Ti6N5 (space group C2/m), dilute Cu solute; r2SCAN; solution enthalpy ΔH_sol of copper: 2.71 eV; enthalpy of solution of Cu at saturation: 2.71 eV; lattice volume change per dissolved copper atom: 0.9 Å3; heat of solution at saturation minus that from the element: 0.00 eV